Simulation summary

## GaAl5N3P3 in Cm
DFT (PBEsol) results
mean atomic volume: 14.8 A^3/atom

## Hf2ZrTiSe8 in P-42m
HSE03 results
theoretical direct band gap: 0.810 eV

## TiPt2CoSi4 in Pm, uniaxially strained by -0.75% along [010]
DFT (r2SCAN) results
theoretical bandgap energy: 0.00 eV

## Ni4SiGe3 in Pm, +1.2% shear strain between [001] and [100]
DFT (r2SCAN) results
electronic density of states near the Fermi level (within about 0.2 eV): 0.266 states/eV per atom

## Li5CdAg6Sn4 in Fmm2, uniaxially strained by -3% along [001]
PW91 results
electronic density of states near the Fermi level (within about 0.4 eV): 0.271 states/eV per atom

## Zr4SiC in Imma, +1.6% biaxial strain in the (001) plane
DFT (PBEsol) results
unit cell dimension a: 6.870 Å
unit-cell parameter b: 7.132 Å
c: 9.689 Å
mass density: 5.667 g/cm³
average nearest-neighbor distance ⟨dNN⟩: 2.345 Å
d_min(Si–first shell): 2.562 Å

## Sb2Se2Te, freestanding sheet, isotropic in-plane strain of +3%
PET-OMAD-S (machine-learned potential) results
remark: without LO-TO splitting
maximum zone-center phonon frequency (no LO-TO splitting): 181 1/cm

## Si8C7Ge in Pm, uniaxially strained by +2.4% along [001]
vdW-DF-cx results
theoretical bandgap energy: 0.00 eV